DFT results

(100)-oriented β-ZrF4 surface, ligand transfer F* + HCOOH → HCOO* + HF, which hands HCOO to a top Zr atom (originally bonded to 6 F), cell area 1.54 nm² / r2SCAN+rVV10 (remark: the product has a lower form) / r(O–Zr) for the newly formed bond, product: 1.92 Å